Simulation summary

Compound  Space group  Functional  Result
trigonal Ir1 O6 Po1 Rb1  P312  r2SCAN  m$_{e}$* in the ab plane 1.3 m₀
TbErCu2O4  P-3m1  r2SCAN  m$_{e}$* in the ab plane 0.79 m₀; conduction-band effective mass along c 0.77 m₀
Li4TiIrO6  C2  r2SCAN  electron effective mass along b 5.2 m₀; m$_{e}$* at 7° from [101] 5.7 m₀; m$_{e}$* at 8° from [10$\bar{1}$] 6.7 m₀
monoclinic Cl4 In1 V1  C2/c  r2SCAN+U+rVV10  effective electron mass in the a direction 1.1 m₀; electron effective mass perpendicular to the ab plane 16 m₀; electron effective mass along b 23 m₀